When CuHfSiAs in P4/nmm (r2SCAN structure) is calculated with r2SCAN + SOC, the mean Fermi velocity is 7.36 ×10⁵ m/s.

When BiY2O2 in I4/mmm (r2SCAN structure) is calculated with PBEsol, the mean Fermi velocity is 11.6 ×10⁵ m/s.

We ran r2SCAN on Al4NiLu in Cmcm (r2SCAN structure, axes a < c < b) and found that its mean Fermi velocity is 6.76 ×10⁵ m/s.

We ran HSE06 on IrSn4 in I41/acd (r2SCAN structure) and found that its mean Fermi velocity is 8.13 ×10⁵ m/s.

When HfRh in Pm-3m (r2SCAN structure) is calculated with r2SCAN (remark: the lattice has imaginary phonons at 295 K in one or more functionals), the mean Fermi velocity is 6.39 ×10⁵ m/s.

We ran r2SCAN + SOC on B2 InRh (r2SCAN structure) (remark: the lattice has imaginary phonons at 295 K in one or more functionals) and found that its mean Fermi velocity is 6.96 ×10⁵ m/s.

We ran r2SCAN on tr6-calcium disilicide (r2SCAN structure) and found that its mean Fermi velocity is 6.50 ×10⁵ m/s.

When AgPt5Si in P4/mmm (r2SCAN structure) is calculated with r2SCAN, the mean Fermi velocity is 6.15 ×10⁵ m/s.

When TlPt5Si in P4/mmm (r2SCAN structure) is calculated with r2SCAN, the mean Fermi velocity is 6.13 ×10⁵ m/s.

We ran PBEsol on CuY2Ge6 in Amm2 (r2SCAN structure, axes b < a < c) and found that its mean Fermi velocity is 7.31 ×10⁵ m/s.

We ran PBEsol on Al3Ru2 in I4/mmm (r2SCAN structure) and found that its mean Fermi velocity is 6.31 ×10⁵ m/s.

When Ir3ZrB4 in P63/m (r2SCAN structure) is calculated with HSE06, the mean Fermi velocity is 3.83 ×10⁵ m/s.

When Re2Sc in P63/mmc (r2SCAN structure) is calculated with PBEsol, the mean Fermi velocity is 4.21 ×10⁵ m/s.

We ran HSE06 on HgBa in Pm-3m (r2SCAN structure) and found that its mean Fermi velocity is 8.11 ×10⁵ m/s.

When Heusler Cu2ZrAl in Fm-3m (r2SCAN structure) is calculated with HSE06, the mean Fermi velocity is 8.68 ×10⁵ m/s.

When CuLaGe2 in Cmcm (r2SCAN structure, axes c < a < b) is calculated with LAK, the mean Fermi velocity is 6.84 ×10⁵ m/s.